- CH3C(CH)O on Co(0001): rev-vdW-DF2 shortest C–Co bond length between adsorbate and surface 1.94 Å, shortest O–Co bond length between adsorbate and surface 1.98 Å, d_max(C-H) within the adsorbate 1.11 Å, maximum C-C bond length within the adsorbate 1.50 Å, length of the C–O bond in the adsorbed state 1.36 Å
- CH3N(C)CH2CH2N(C)CH2/CoAl(110) with mixed Al/Co termination: rev-vdW-DF2 shortest C–Co bond length between adsorbate and surface 1.83 Å, shortest C–Al bond length between adsorbate and surface 2.23 Å, d_max(C-N) within the adsorbate 1.48 Å, length of the C–C bond in the adsorbed state 1.54 Å